When the initial uptake of dicarbonyl(cyclopentadienyl)cobalt after the inhibitor acetylacetone (enol) (100 Pa; a full layer wherever it stays) on bare Ru(0001) versus methylated amorphous SiO2 (a model of SiOCH), with 2.8 Si-CH3 and 1.4 OH per nm² (precursor at 10 Pa) is calculated with transition-state theory on r²SCAN+rVV10 (no better than guessing on published processes) (remark: this method missed its lab check on sticking probabilities; first steps on ideal surfaces, not a film's selectivity; one patch of a glass that a learned potential made; the slab may have a lower form; this approach missed its lab check on selectivity; uptake on Ru(0001) may be too high), the orders of magnitude by which uptake on Ru(0001) is faster than on SiOCH at 150 °C is 12.1, the orders of magnitude by which uptake on Ru(0001) is faster than on SiOCH at 250 °C is 8.9 and the orders of magnitude by which uptake on Ru(0001) is faster than on SiOCH at 350 °C is 7.1.